According to r2SCAN, tetragonal AlSc₂Zr (space group P4/mmm) (on the lattice of MgSc2Zr) has a mean distance to the nearest neighbour of 3.131 Å and a mean distance from the Al site to its 12 nearest neighbours of 3.147 Å.
According to r2SCAN, orthorhombic OsP₂ (space group Pnnm) (on the lattice of OsAs2) has a mean distance to the nearest neighbour of 2.440 Å and a mean distance from the P site to its 4 nearest neighbours of 2.468 Å.
According to r2SCAN, monoclinic Ba₄PI₄Br (space group C2/m) (+1.6% biaxial strain in the (100) plane, other dimensions held) has a mean distance to the nearest neighbour of 3.368 Å, a shortest distance from I to its first shell of neighbours of 3.421 Å and a longest distance from I to its first shell of neighbours of 3.651 Å.
According to PBEsol, monoclinic CaPN (space group P2₁/m) (on the lattice of CaAsN) has a mean distance to the nearest neighbour of 1.923 Å and a mean distance from the P site to its first shell of neighbours of 1.658 Å.
According to r2SCAN, monoclinic TlPS₂Se₂ (space group C2) (on the lattice of InPS2Se2) has a mean distance to the nearest neighbour of 2.196 Å and a mean distance from the Tl site to its 4 nearest neighbours of 2.646 Å.
According to r2SCAN, tetragonal Sc₃Ru₂Ir (space group P4/mmm) (on the lattice of Sc3Ru2Ni) has a mean distance to the nearest neighbour of 2.745 Å and a mean distance from the Ir site to its 14 nearest neighbours of 2.948 Å.
At the r2SCAN level, rhombohedral Ti₂N (space group R3̄m) (on the lattice of Mo2N) shows a mean distance to the nearest neighbour of 2.051 Å and a mean distance from the Ti site to its 3 nearest neighbours of 2.051 Å.
According to r2SCAN, tetragonal HfAg₅ (space group P4/mmm) (+2% biaxial strain in the (001) plane, other dimensions held) has a mean distance to the nearest neighbour of 2.941 Å, a shortest distance from Ag to its first shell of neighbours of 2.918 Å and a longest distance from Ag to its first shell of neighbours of 3.025 Å.
At the HSE06 level, zinc-blende SiGe (space group F-43m) (+2.25% uniaxial strain along [110], other dimensions held) shows a mean distance to the nearest neighbour of 2.412 Å, a shortest distance from Ge to its first shell of neighbours of 2.412 Å and a longest distance from Ge to its first shell of neighbours of 2.432 Å.
According to r2SCAN, zincblende AlP (space group F4̄3m) (+3% shear strain between [110] and [001]) has a mean distance to the nearest neighbour of 2.359 Å, a shortest distance from P to its first shell of neighbours of 2.359 Å and a longest distance from P to its first shell of neighbours of 2.387 Å.
At the HSE06 level, tetragonal SrCdBiF (space group P4/nmm) (+2% uniaxial strain along [110], other dimensions held) shows a mean distance to the nearest neighbour of 2.790 Å, a shortest distance from Cd to its first shell of neighbours of 2.998 Å and a longest distance from Cd to its first shell of neighbours of 3.268 Å.
At the r2SCAN level, tetragonal Ba₂SrLa₃Ca₆ (space group I4mm) (+3% biaxial strain in the (110) plane, other dimensions held) shows a mean distance to the nearest neighbour of 3.905 Å, a shortest distance from Ca to its first shell of neighbours of 3.748 Å and a longest distance from Ca to its first shell of neighbours of 4.681 Å.
At the HSE06+D3 level, cubic CH₄ (space group I4̄3m) (at 1 GPa) shows a mean distance to the nearest neighbour of 1.087 Å, a shortest distance from C to its first shell of neighbours of 1.087 Å and a longest distance from C to its first shell of neighbours of 1.087 Å.
At the r2SCAN level, tetragonal PbGeSe₂ (space group P4/nmm) (on the lattice of PbSnSe2) shows a mean distance to the nearest neighbour of 2.701 Å and a mean distance from the Ge site to its 6 nearest neighbours of 3.023 Å.
At the PBEsol level, RbBrCl2 (space group R-3m) (on the lattice of CsBrCl2) shows a mean distance to the nearest neighbour of 2.668 Å and a mean distance from the Rb site to its 8 nearest neighbours of 3.545 Å.
According to HSE06, tetragonal AgInS₂ (+3% shear strain between [100] and [001]) has a mean distance to the nearest neighbour of 2.498 Å, a shortest distance from Ag to its first shell of neighbours of 2.573 Å and a longest distance from Ag to its first shell of neighbours of 2.591 Å.
According to r2SCAN, rhombohedral CsNa₂BiBr₆ (space group R3) (+2.4% biaxial strain in the (0001) plane, other dimensions held) has a mean distance to the nearest neighbour of 2.984 Å, a shortest distance from Na to its first shell of neighbours of 2.995 Å and a longest distance from Na to its first shell of neighbours of 3.133 Å.
According to r2SCAN, LaZn4 (space group I4/mmm) (on the lattice of LaAu4) has a mean distance to the nearest neighbour of 2.684 Å and a mean distance from the Zn site to its 9 nearest neighbours of 2.994 Å.
At the r2SCAN level, tetragonal CaSn₂As (space group P4/mmm) (on the lattice of CaSn2Sb) shows a mean distance to the nearest neighbour of 3.281 Å and a mean distance from the As site to its 12 nearest neighbours of 3.374 Å.
At the r2SCAN level, rhombohedral In₃GaAlAs₅ (space group R3m) (on the lattice of In3GaAlP5) shows a mean distance to the nearest neighbour of 2.457 Å and a mean distance from the As site to its 4 nearest neighbours of 2.485 Å.
At the PBEsol level, monoclinic BaCuYSe₃ (space group P2₁/m) (on the lattice of BaCuBiSe3) shows a mean distance to the nearest neighbour of 2.726 Å and a mean distance from the Y site to its 6 nearest neighbours of 2.876 Å.
At the r2SCAN level, orthorhombic HfRhNiCu (space group Pmmm) (+1.6% biaxial strain in the (001) plane, other dimensions held) shows a mean distance to the nearest neighbour of 2.690 Å, a shortest distance from Cu to its first shell of neighbours of 2.690 Å and a longest distance from Cu to its first shell of neighbours of 2.793 Å.
At the r2SCAN level, monoclinic Ag₂HgCl₂Br₂ (space group C2) (+1.12% shear strain between [001] and [010]) shows a mean distance to the nearest neighbour of 2.580 Å, a shortest distance from Br to its first shell of neighbours of 2.609 Å and a longest distance from Br to its first shell of neighbours of 2.745 Å.
At the HSE06 level, tetragonal BeHgGeS₄ (space group I4̄) (on the lattice of BeHgGeSe4) shows a mean distance to the nearest neighbour of 2.261 Å and a mean distance from the S site to its 3 nearest neighbours of 2.367 Å.
According to r2SCAN, tetragonal TlInSeCl₆ (space group I4̄) (-2.4% uniaxial strain along [001], other dimensions held) has a mean distance to the nearest neighbour of 2.643 Å, a shortest distance from Tl to its first shell of neighbours of 3.462 Å and a longest distance from Tl to its first shell of neighbours of 3.505 Å.
According to r2SCAN+D3(BJ), alpha-Sb₂Te₃ (+1.6% uniaxial strain along [1-100], other dimensions held) has a mean distance to the nearest neighbour of 3.036 Å, a shortest distance from Te to its first shell of neighbours of 3.002 Å and a longest distance from Te to its first shell of neighbours of 3.177 Å.
According to r2SCAN, monoclinic BaSrBi₂S₅ (space group Cm) (+2.4% shear strain between [100] and [010]) has a mean distance to the nearest neighbour of 2.814 Å, a shortest distance from Sr to its first shell of neighbours of 2.990 Å and a longest distance from Sr to its first shell of neighbours of 3.314 Å.
According to r2SCAN, orthorhombic HfPd₂ (space group Immm) (on the lattice of TaPd2) has a mean distance to the nearest neighbour of 2.775 Å and a mean distance from the Hf site to its 12 nearest neighbours of 2.802 Å.
At the PBEsol level, CsAuF5 (space group C2/m) (remark: doubtful) shows a mean distance to the nearest neighbour of 2.123 Å, a lattice constant a of 10.20 Å, a β of the conventional cell of 117.9 ° and a mean distance from the Au site to its 6 nearest neighbours of 2.004 Å.
At the r2SCAN level, cubic MoTi₂Al (space group Fm3̄m) (on the lattice of MoMn2Al) shows a mean distance to the nearest neighbour of 2.659 Å and a mean distance from the Ti site to its 8 nearest neighbours of 2.659 Å.
According to PBEsol, tetragonal EuC₂ (space group I4/mmm) (+3% biaxial strain in the (001) plane, other dimensions held) has a mean distance to the nearest neighbour of 1.707 Å, a shortest distance from Eu to its first shell of neighbours of 2.568 Å and a longest distance from Eu to its first shell of neighbours of 2.847 Å.
At the PBEsol level, orthorhombic TiAg₂ (space group Cmmm) (on the lattice of TiRu2) shows a mean distance to the nearest neighbour of 2.663 Å and a mean distance from the Ag site to its 12 nearest neighbours of 2.714 Å.